Calculated properties

We ran HISS + one-dimensional multiphonon theory with HSE06 coupling on Al_Ga-Li_Zn in IGZO (InGaZnO4) (space group P2/m, monoclinic) (ordered cations, spin moment of 2 μB in the +1 charge state and 1 μB in the 0 charge state) (remark: the pair isn't bound at some charges; the carrier changes its orbital on the way; from an extrapolated curve; such values missed their lab check badly, and real capture can be far faster) and found that its direct multiphonon capture cross-section at 300 K (hole capture at charge 0) is 5.4e-15 cm².
When HNMe2 adsorbed on fluorinated monoclinic ZrO2(001), with 7.5 bridging F per nm² (molecular adsorbate, areal density 0.93 nm⁻²) is calculated with RPBE-D3//r²SCAN+rVV10 (remark: not checked against measurements), the adsorption energy (negative if bound) is -1.44 eV.
We ran r²SCAN+rVV10 on the band of the O-H stretch of OH bonded to Si (one mode per cell) at the reacting site after the step (O)2Hf(NEtMe)2* + H2O → (O)2Hf(NEtMe)(OH)* + HNEtMe (earlier: Hf(NEtMe)4 binds at O-H and loses NEtMe as HNEtMe, then the grafted group loses NEtMe as HNEtMe to another O-H) on amorphous SiO2 with 4.1 OH/nm² (cell area 1.5 nm²) (remark: such values missed their lab check in r2SCAN+rVV10; one small patch, and a learned potential made the glass; the product may have lower forms) and found that its harmonic wavenumber is 3809 cm-1, its anharmonic wavenumber (Morse estimate) is 3626 cm-1 and its harmonic wavenumber with D in place of H is 2772 cm-1.
When the dissociation of adsorbed SiH2F2 into adsorbed SiHF2 and H on the Si/Ti-terminated Ti5Si3(0001) surface is calculated with optB88-vdW//rev-vdW-DF2 (remark: the same calculation in rev-vdW-DF2 missed its lab check; the program warned about an electronic state), the activation barrier from the adsorbed reactant is 0.77 eV and the energy of the transition state relative to the gas-phase reactant is -1.50 eV.
When the point defect Mo_Ti in tetragonal strontium titanate (charge 0, spin 1, about C4h symmetry, nucleus: O with 1 Ti at 1.88 Å, 1 Mo at 2.02 Å and 4 Sr at 2.78 to 2.80 Å, 2.02 Å from the atom with the most spin, mean of 2 alike) is calculated with HSE06 (remark: some of the distortion may be the host's own), the net p spin on the atom (in its PAW sphere) is 0.007 electrons.
When substitutional P on the Si site next to substitutional vanadium on the Si site in 4H-silicon carbide (space group P6_3mc, hexagonal) (lowest-energy configuration for each charge state) is calculated with DD-r²SCAN (remark: the pair may not be bound; not checked against measurements), the transition level above valence band (+2/+1) is 0.68 eV, the pressure coefficient of the transition level's height above the valence band (+2/+1) is 10 meV/GPa and the pressure coefficient of the transition level's depth below the conduction band (+2/+1) is -7 meV/GPa.
When a C atom (in C2H3O2, which has no bond to the surface; bonded to 3 H and C) of reacted acetic acid (split into C2H3O2 (with no bond to the surface) and H (on N)) on AlN (10-10) face with all top aluminum sites singly occupied by NH2 and all top nitrogen sites singly occupied by hydrogen (surface concentration Γ = 1.08 nm⁻²) is calculated with PBEsol ΔSCF on r²SCAN+rVV10 geometries (remark: its lab check passed, but had no case like this; other products may be lower), the core-level C 1s binding energy (from the vacuum level of the adsorbate-free surface, calibrated to one measured line) is 289.10 eV.
When Hf_Al-H_i in α-alumina (space group R-3c, rhombohedral) (spin state with total moment 1 μB for defect charge -1 and 0 μB for defect charge -2, metastable form of the defect at charge -1) is calculated with HISS (remark: one vibration describes it poorly; such barriers missed their lab check, and real ones can be far lower), the classical capture barrier from the configuration-coordinate curves (electron capture at charge -1) is 0.07 eV and the Marcus capture barrier (electron capture at charge -1) is 0.01 eV.
We ran r²SCAN molecular dynamics on the recoil ejection of GeCl3 from the surface of initially bare Ge(100), with buckled dimers (p(2×2)), then modified (added Cl: 9.4 per nm²) (kick along the outward normal to the group GeCl3 as a whole, which has 1 Ge-Ge bond to the surface and whose Ge lies 1.39 Å below the highest atom, 1.28 nm² cell at 0 K) (remark: not checked against measurements) and found that its outward kinetic energy left to the GeCl3 once it has escaped (estimated after a recoil of 2.931 eV) is 0.25 eV and its outward kinetic energy left to the GeCl3 once it has escaped (estimated after a recoil of 3.309 eV) is 0.60 eV.
When the reaction cyclo[CCCHCHCH]* → CCHCHCHC* on Mo(110) precovered with 10.7 O per nm² (surface cell area 1.12 nm²) is calculated with RPBE//rev-vdW-DF2 (remark: the layer has a lower arrangement that the search missed), the activation barrier from the adsorbed reactant is 0.83 eV and the energy of the transition state less that on the clean surface, both relative to the gas is 0.87 eV.
When S trapped at a vacancy of Ni in Ni2Al3 (space group P-3m1) (S next to 7 Al) is calculated with r2SCAN, the Bader charge of S is -1.89 e and the Bader volume of S is 23.5 Å³.
We ran PBEsol on rescaled r²SCAN geometries on an isolated 1.1 nm thick (0001) slab of niobium disilicide (NbSi2) (space group P6_222, hexagonal) (5-monolayer film, J ∥ [10-10], 300 K) (remark: not checked against measurements) and found that its ballistic conductance per width is 7.72 G₀/nm, its ballistic conductance per cross-sectional area is 0.547 ×10¹⁵ S/m², its ratio to the bulk's ballistic conductance per area is 1.57 and its ratio to the bulk's conductivity (at the same constant relaxation time) is 1.05.